DFT results

crystal  symmetry  case  method  remark  electron effective mass [m_e]  experiment
MgZn5S6  Cm  -  DFT-PBE  -  0.19  -
HgCd7S6Se2  Cm, No. 8  -  DFT (LDA)  -  0.06  -
SrPbSn2O6  P4/mmm  -  DFT-PBE  -  0.21  -
tungsten(IV) telluride  -  sheet  MS2  -  0.30  -
SnHf3Se8  P-4, No. 81  -  DFT-PBEsol  -  0.58  -
LaSO  Cmce  +0.75% uniaxial strain along [100]  PBEsol+D3(BJ)  -  0.63  -
ordered Ge0.125Si0.875C  P3m1, No. 156  -  GFN1-xTB (tight binding)  -  0.60  -
perovskite magnesium metagermanate  -  -  DFT-PBEsol  -  0.38  -
TiSi2O6  C222, No. 21  -  DFT-PBEsol  doubtful  3.11  -
CdTe  P63mc  -  DFT-PBEsol  -  0.06  CdTe (zincblende, F-43m): electron mass 0.11 m_e (300 K)
In4Ga4P5As3  Cm  +1.6% uniaxial strain along [010], other dimensions held  PBE+D3(BJ)  -  0.04  -
HfGeSi2O8  I-4m2, No. 119  with the lattice vectors of HfSnSi2O8  DFT (LDA)  -  0.32  -
barium digermanate  P-1, No. 2  -  DFT-r2SCAN  -  0.33  -
ScBi2AlO6  R3  -  DFT-r2SCAN  -  1.11  -
MgZnGe2O6  C2/c  -  DFT-r2SCAN  -  0.33  -
SrSnS2  P2_1/c, No. 14  -  DFT (LDA)  doubtful  0.31  -
SrH4O3  Pmc2_1, No. 26  ε_biax = +0.8% in the (100) plane  optB88-vdW  -  0.49  -
ordered Sn0.5Si0.5O2  I4_1md, No. 109  -  DFT-r2SCAN  -  0.28  -
wurtzite aluminium nitride  P6_3mc, No. 186  (10-10) in-plane biaxial strain of +1%, no out-of-plane cell relaxation  revPBE+D3(BJ)  -  0.32  -
ordered In0.2Al0.8N  R-3m, No. 166  -  DFT-PBEsol  -  0.48  -
PbZnSSe  R3m  -  r2SCAN+SOC  -  0.53  -
nickel(II) stannate  R-3, No. 148  -  DFT-PBE  -  0.24  -
ordered CdSe0.5S0.5  Pmn2_1, No. 31  (001) in-plane biaxial strain of +1.5%, no out-of-plane cell relaxation  revPBE  -  0.09  -
InGa3Al2N6  Cm  -  DFT-PBE  -  0.19  -
Ag5PS4Cl2  Amm2, No. 38  ε_biax = -0.8% in the (010) plane  DFT (LDA)  -  0.23  -
WMoO6  P21/m  -  rev-vdW-DF2  -  0.51  -
InSbSe3  -  sheet  DFT-r2SCAN  -  0.15  -
ordered Ge0.25Si0.75O2  C2/m, No. 12  ε_biax = +2% in the (100) plane  WC  -  0.43  -
K2CuBiBr6  Fm-3m  at 1 GPa  GLLB-SC  -  0.28  -
InGaAl4N6  Cm, No. 8  -2.25% [010] uniaxial strain, lateral dimensions fixed  DFT-PBEsol  -  0.26  -
YScLa2O6  P-3m1  -  DFT-PBEsol  -  0.51  -
Li6NbAsO8  P2, No. 3  uniaxial strain ε = +1% along [010]  vdW-DF-C09  -  1.32  -